Ge₄SSe₂Te (C2/m) by GGA-PBEsol => ΔE_f -0.20 eV per atom
CuCo7 (P4/mmm) by PET-OMat-S (machine-learned potential) => ΔE_f 0.07 eV per atom
BST50 (BaSrTi₂O₆) (Fm3̄m) by MACE-MPA-0+D3(BJ) (machine-learned potential) => ΔE_f -3.35 eV per atom
Pd-Ni compound PdNi (P6̄m2) by LDA => ΔE_f 0.12 eV per atom
Ga₄PAs₂Sb (I4̄2m) by GGA-PBEsol => ΔE_f -0.27 eV per atom
Ir-Pt-Ni-Al compound IrPt₂NiAl₄ (Pmm2) by GGA-PBE (remark: doubtful: it includes the strain energy of another functional's geometry) => ΔE_f -0.82 eV per atom
TaTi3 (Fm-3m) by GGA-PBE => ΔE_f 0.10 eV per atom
Hg3S2Se (Cm) by MACE-MPA-0 (machine-learned potential) => ΔE_f -0.16 eV per atom